Calculated properties

[Pb(C2H7O7P2)(H2O)4]+ (solvent: water), distorted pentagonal pyramidal, singlet, ligand bound by 2 phosphoryl O, protonated at alcohol O and phosphoryl O ×3; ligand, in any protonation state: 1-hydroxyethane-1,1-diphosphonate / ωB97M-V/SMD//B3LYP-D4 with no outer waters / minimum Wiberg bond index between Pb and the ligand's phosphoryl O: 0.19 / maximum Wiberg bond index between Pb and ligand phosphoryl O: 0.34 / lowest Pb–OH2 Wiberg bond index: 0.15 / largest Wiberg index between lead and any aqua ligand: 0.18